1. Y2ScAlN4 [No. 25]: PET-OMAD-S (machine-learned potential) formation energy -1.6 eV atom⁻¹
2. In2Ga5P7 [No. 160]: PBEsol formation energy -0.3 eV atom⁻¹
3. AgScSe2 [I41/amd]: WC (remark: doubtful: it includes the strain energy of another functional's geometry) formation energy -1.1 eV atom⁻¹
4. ordered WSe1.5Te0.5 [No. 156]: LDA (remark: doubtful: it includes the strain energy of another functional's geometry) formation energy -0.5 eV atom⁻¹
5. KLaAl2As2 [No. 6]: PBEsol (remark: doubtful: it includes the strain energy of another functional's geometry) formation energy -0.4 eV atom⁻¹
6. C3Si [No. 160]: MACE-MPA-0 (machine-learned potential) formation energy 0.4 eV atom⁻¹
7. Pt2SSe3 [P-1]: optB88-vdW (remark: doubtful: it relaxed to a cell whose proportions differ from the given one's by over 8%) formation energy -0.4 eV atom⁻¹
8. HfMoSi [No. 216]: LDA (remark: doubtful: it includes the strain energy of another functional's geometry) formation energy 0.4 eV atom⁻¹